Calculations on BNGS (P321, trigonal) with r²SCAN yield a volumetric mass density of 5.03 g cm⁻³, an energy relative to competing phases of -14 meV atom⁻¹ and a cohesion energy of 5.93 eV per atom.